DFT results

When MgHgO2 [R-3m] is calculated with py-sc-fermi, on r²SCAN's energies with HSE06's band edges, the Fermi level relative to the VBM at 700 K is 1.81 eV and the log₁₀(p/cm⁻³) at 700 K is 7.9.